Computed values

1. MgHfNbC in P2/m, no. 10, (1,1) superlattice: r²SCAN+SOC V/N 16.9 Å3/atom
2. BaSrCaMgCd2Sb2As2 in Cm, 2 + 2 superlattice: HSE V/N 28.9 Å3/atom
3. HfZr$_{2}$N in Cmc2$_{1}$, no. 36: BEEF-vdW V/N 18.0 Å3/atom
4. LiCoIrSi in F$\bar{4}$3m, no. 216, (1,1) superlattice: rMS-RPBEl V/N 11.1 Å3/atom
5. Sr$_{4}$CdInSi$_{2}$ in Pmm2, no. 25, (1,1) superlattice: PET-OMAD-S (machine-learned potential) V/N 30.6 Å3/atom
6. A15 W$_{3}$Si in Pm$\bar{3}$n, no. 223: HSE V/N 14.7 Å3/atom
7. Zr4MnFeZn2 in P4/mmm, 1 + 1 superlattice: GGA-PBEsol V/N 16.6 Å3/atom
8. Nb$_{5}$Ru in C2/m, no. 12: r²SCAN V/N 17.1 Å3/atom